{"compound": "triclinic PbSnGe₂Si₂₀", "space_group": "P1, no. 1", "method": "DFT-r2SCAN", "conduction-band effective mass [m0]": 0.28}
{"compound": "trigonal ordered Al₀.₂₅Ga₀.₇₅Te₀.₅Se₀.₅", "space_group": "P3m1, no. 156", "method": "DFT (LDA)", "conduction-band effective mass [m0]": 0.10}
{"compound": "BP", "space_group": "P63/mmc", "system": "sheet, 3 layers", "method": "DFT-r2SCAN", "conduction-band effective mass [m0]": 0.07}
{"compound": "Sn2Ge6TeSSe6", "space_group": "Cm", "method": "rVV10", "remark": "doubtful", "conduction-band effective mass [m0]": 0.48}